First-principles data

| crystal | space group | case | functional | result |
|---|---|---|---|---|
| In2Pd4SnSbBi2 | #8 | - | DFT-PBEsol | density of states within about 0.4 eV of the Fermi energy 0.390 states/eV per atom; G_H 26.12 GPa; Hill Young's modulus E_H 71.64 GPa; highest Γ-point phonon frequency of the simulation cell 190.0 1/cm; mixing enthalpy with respect to C2/m InPd2SnBi and C2/m InPd2SbBi 0.100 meV atom⁻¹; ν_H 0.371 |
| BaMg5Ga2 | Immm | (100) surface, 11.2 Å film | DFT (LDA) | vacuum work function 3.5 eV |
| Al3Ru2 | #139 | ruthenium-site palladium, 1 in 18 | DFT-r2SCAN | density of states within about 0.4 eV of the Fermi energy 0.254 states/eV per atom |
| Al4CoIr5 | #123 | (110) face, 8.4 Å film | DFT-PBEsol | density of states within about 0.2 eV of the Fermi energy 0.714 states/eV per atom; degree of spin polarisation around E_F -23.25 %; max. atomic spin moment m_s 1.954 μB |
| K2SBrCl5 | #107 | - | DFT-PBEsol | mean high-frequency relative permittivity 4.098; isotropically averaged refractive index n(λ → ∞) 2.024 |
| Hf5C4N | #12 | hafnium-site molybdenum (site 1 of 3), 1 in 15 | DFT-r2SCAN | lattice parameter a 5.638 Å; b-axis length 16.25 Å; c lattice constant 3.250 Å; average bond length at the dopant site (6 nearest neighbors) 2.295 Å; lattice volume change on a per-atom basis -1.183 % |
| RaGaAs | P3m1 | (11-20) surface, 10.9 Å film | DFT-HSE06 | conduction band minimum below the vacuum level 2.7 eV |
| IrSn2 | Fm-3m | Co substituting for Ir, 1 in 8 | DFT-HSE06 | density of states within about 0.4 eV of the Fermi energy 0.362 states/eV per atom |